Simulation summary

Q: What does PBE give for V3Co (Pm-3n) (+1.6% biaxial strain in the (001) plane) (remark: doubtful)?
A: The electronic DOS in a window of about ±0.2 eV centered on the Fermi energy is 0.792 states/eV per atom.